DFT results

Q: What does PBEsol give for niobium incorporated on the silicon sublattice in beta-SiC (net charge +1 e) (remark: from a small supercell, whose images affect the defect strongly)?
A: The Nb–C distance to the 4 nearest C neighbors is 2.02 Å and the stretching force constant between niobium and each of its 4 nearest carbon atoms is 15.2 eV/Å².